MoPt2 in Immm, (010) facet, 9.8 Å slab by GGA-PBE (remark: doubtful: it includes the strain energy of another functional's geometry) -> surface energy γ 2.8 J/m2
SnSi2CGe2 in I-4m2, (100) facet, 3.7 Å slab by WC (remark: doubtful) -> E_vac − EF 4.1 eV
MoW2O9 in Cmmm by GGA-PBEsol -> crystal density 5.628 g/cm3, average nearest-neighbor distance 1.898 angstrom, a-axis lattice constant 7.391 angstrom, unit-cell parameter b 12.78 angstrom, length of lattice vector c 3.796 angstrom, average distance d_avg from W to the 6 nearest atoms 1.901 angstrom
ordered Cd0.75Zn0.25Te in P-43m, point defect Ga_Zn, substitution level 1/4 by HSE06 -> net spin magnetic moment per cell 0.999 μB, largest local spin magnetic moment μ_spin 0.122 μB
CuS in P42/mmc, point defect Al_Cu, substitution level 1/16 by GGA-PBEsol -> a-axis lattice constant 3.429 angstrom, length of lattice vector c 5.993 angstrom, average of the 4 shortest interatomic distances from the doping site 2.318 angstrom, change in average atomic volume 0.857 %
NiAl3 in R-3m, (11-20) facet, 7.2 Å slab by MEAM (force field) -> surface energy γ 1.1 J/m2
L10 NiFe in P4/mmm, (110) surface, 5.3 Å film by GGA-PBE -> surface energy γ 2.3 J/m2
Bi2ScTiO6 in R3 by GGA-PBE -> formation energy from the elements -2.2 eV per atom